Simulation summary

SevenNet-l3i5 (machine-learned potential) run on ThS₂ (Fm-3m, cubic), (311) facet, 11.9 Å thick finished: specific surface energy = 0.69 J/m2